Calculated properties

r2SCAN+rVV10 run on (0001)-oriented wurtzite-type Al0.67Sc0.33N between Ru(0001) electrodes at zero bias, 10 cation planes thick, ordered alloy with zigzag chains of the rarer cation, hcp Ru strained to fit the film, abrupt single-domain model, planes counted from the interface that the polarization points away from (remark: not checked against measurements) finished: DOS(EF) of cation plane 1 = 0.027 per eV per cation, DOS(EF) of cation plane 2 = 0.0027 per eV per cation, DOS(EF) of cation plane 3 = 0.00035 per eV per cation, DOS(EF) of cation plane 4 = 4.8e-05 per eV per cation, DOS(EF) of cation plane 5 = 1.5e-05 per eV per cation, DOS(EF) of cation plane 6 = 3.5e-05 per eV per cation
r2SCAN+rVV10 run on a shorted capacitor of polar (Pca21) Hf0.5Zr0.5O2 (001) between O-ended IrO2(100) electrodes, 8 cation planes thick, ordered alloy, rutile IrO2 strained to fit the film, abrupt single-domain model, polarization counted from cubic fluorite, with 1 O added for each outermost cation at its top interface, polarized toward the top interface, planes counted from the interface that the polarization points away from (remark: not checked against measurements) finished: DOS(EF) of cation plane 1 = 0.060 per eV per cation, DOS(EF) of cation plane 2 = 0.0042 per eV per cation, DOS(EF) of cation plane 3 = 0.00067 per eV per cation, DOS(EF) of cation plane 4 = 0.00030 per eV per cation, DOS(EF) of cation plane 5 = 0.0011 per eV per cation, DOS(EF) of cation plane 6 = 0.0021 per eV per cation
r2SCAN+rVV10 run on a shorted capacitor of wurtzite Al0.67Sc0.33N (0001) between Al(111) electrodes, 8 cation planes thick, ordered alloy with zigzag chains of the rarer cation, fcc Al strained to fit the film, abrupt single-domain model, polarized from bottom to top, with one N vacancy in the layer of cation plane 6 from the bottom, one per 55 Å², neutral cell, planes counted from the interface that the polarization points away from (remark: not checked against measurements; an electrode reconstructed) finished: DOS(EF) of cation plane 1 = 0.043 per eV per cation, DOS(EF) of cation plane 2 = 0.0052 per eV per cation, DOS(EF) of cation plane 3 = 0.0011 per eV per cation, DOS(EF) of cation plane 4 = 0.00061 per eV per cation, DOS(EF) of cation plane 5 = 0.00090 per eV per cation, DOS(EF) of cation plane 6 = 0.0036 per eV per cation
r2SCAN+rVV10 run on shorted Hf0.5Zr0.5O2-based FeCAP (Pca21 phase, (111) orientation) with Ir(111) electrodes, 6 cation planes thick, ordered alloy, fcc Ir strained to fit the film, abrupt single-domain model, polarization counted from cubic fluorite, with 1/2 O added for each outermost cation at its top interface, polarized away from the top interface, planes counted from the interface that the polarization points away from (remark: not checked against measurements) finished: DOS(EF) of cation plane 1 = 0.018 per eV per cation, DOS(EF) of cation plane 2 = 0.0010 per eV per cation, DOS(EF) of cation plane 3 = 5.7e-05 per eV per cation, DOS(EF) of cation plane 4 = 0.00015 per eV per cation, DOS(EF) of cation plane 5 = 0.0031 per eV per cation, DOS(EF) of cation plane 6 = 0.060 per eV per cation
r2SCAN+rVV10 run on RuO2(110)/BaTiO3(001)/RuO2(110) capacitor (P4mm film, O-terminated electrodes) under short-circuit conditions, 11 cation planes thick, ending in BaO, rutile RuO2 strained to fit the film, single domain, polarity named as it started, planes counted from the interface that the polarization points away from (remark: not checked against measurements; the film didn't stay uniform, so its phase and any polarization are only the starting ones; an interface reacted) finished: DOS(EF) of cation plane 1 = 0.025 per eV per cation, DOS(EF) of cation plane 2 = 0.0035 per eV per cation, DOS(EF) of cation plane 3 = 0.00015 per eV per cation, DOS(EF) of cation plane 4 = 0.00012 per eV per cation, DOS(EF) of cation plane 5 = 2.7e-06 per eV per cation, DOS(EF) of cation plane 6 = 1.6e-05 per eV per cation
r2SCAN+rVV10 run on short-circuited metal-insulator-metal stack (metal: Mo(110), insulator: wurtzite Al0.67Sc0.33N(0001)), 8 cation planes thick, ordered alloy with zigzag chains of the rarer cation, bcc Mo strained to fit the film, abrupt single-domain model, with Al in place of all the outermost cations at its top interface, polarized away from the top interface, planes counted from the interface that the polarization points away from (remark: not checked against measurements) finished: DOS(EF) of cation plane 1 = 0.012 per eV per cation, DOS(EF) of cation plane 2 = 0.0038 per eV per cation, DOS(EF) of cation plane 3 = 0.00038 per eV per cation, DOS(EF) of cation plane 4 = 7.5e-05 per eV per cation, DOS(EF) of cation plane 5 = 0.00026 per eV per cation, DOS(EF) of cation plane 6 = 0.0013 per eV per cation
r2SCAN+rVV10 run on short-circuited metal-insulator-metal stack (metal: Cr(111), insulator: wurtzite AlN(0001)), 8 cation planes thick, bcc Cr strained to fit the film, abrupt single-domain model, planes counted from the interface that the polarization points away from (remark: not checked against measurements; an electrode reconstructed) finished: DOS(EF) of cation plane 1 = 0.0057 per eV per cation, DOS(EF) of cation plane 2 = 0.00058 per eV per cation, DOS(EF) of cation plane 3 = 5.4e-05 per eV per cation, DOS(EF) of cation plane 4 = 1.2e-05 per eV per cation, DOS(EF) of cation plane 5 = 6.5e-05 per eV per cation, DOS(EF) of cation plane 6 = 0.00054 per eV per cation
r2SCAN+rVV10 run on a shorted capacitor of polar (Pca21) HfO2 (001) between Ti-ended TiN(111) electrodes, 8 cation planes thick, rock-salt TiN strained to fit the film, abrupt single-domain model, polarization counted from cubic fluorite, with 1/2 O added and 1/2 H added for each outermost cation at its top interface, polarized away from the top interface, planes counted from the interface that the polarization points away from (remark: not checked against measurements) finished: DOS(EF) of cation plane 1 = 0.047 per eV per cation, DOS(EF) of cation plane 2 = 0.0034 per eV per cation, DOS(EF) of cation plane 3 = 0.00030 per eV per cation, DOS(EF) of cation plane 4 = 3.8e-05 per eV per cation, DOS(EF) of cation plane 5 = 0.00012 per eV per cation, DOS(EF) of cation plane 6 = 0.0015 per eV per cation